Computed values

According to rev-vdW-DF2, a neutral Al vacancy in AlB3N4 [Pm] (32-atom cell) has an average outward breathing displacement of the defect's nearest neighbours of -0.017 Å and a max. displacement of host atoms of 0.493 Å.

At the r²SCAN level, a neutral O vacancy (site 3 of 4) in SnGe2SiO8 [Imm2] (36-atom cell) shows an average outward breathing displacement of the defect's nearest neighbours of -0.082 Å and a max. displacement of host atoms of 0.341 Å.

According to GGA-PBE, a neutral missing Cd atom (V_Cd) in ordered Cd0.5Zn0.5S [No. 160] (supercell of 28 atoms) has an average outward breathing displacement of the defect's nearest neighbours of -0.157 Å and a max. displacement of host atoms of 0.237 Å.

At the r²SCAN level, a neutral missing Cu atom (V_Cu) (site 2 of 2) in ordered CuIn0.5Ga0.5O2 [No. 51] (supercell of 32 atoms) shows an average outward breathing displacement of the defect's nearest neighbours of 0.067 Å and a max. displacement of host atoms of 0.067 Å.

According to rVV10, a neutral missing H atom (V_H) in H2CoO2 [No. 12] (supercell of 30 atoms) has an average outward breathing displacement of the defect's nearest neighbours of 0.107 Å.

According to GGA-PBEsol, a neutral missing Ga atom (V_Ga) in gallium monophosphide (supercell of 32 atoms) has an average outward breathing displacement of the defect's nearest neighbours of -0.149 Å and a max. displacement of host atoms of 0.149 Å.

According to GGA-PBE, a neutral missing Zn atom (V_Zn) in ordered Cd0.5Zn0.5Te [No. 160] (supercell of 28 atoms) has an average outward breathing displacement of the defect's nearest neighbours of -0.082 Å and a max. displacement of host atoms of 0.285 Å.

According to GGA-PBE, a neutral missing Ti atom (V_Ti) (site 2 of 2) in Pb3ZrTi2O9 [No. 99] (supercell of 30 atoms) (remark: doubtful: the result may have an error that comes from the set-up or the analysis) has an average outward breathing displacement of the defect's nearest neighbours of 0.774 Å.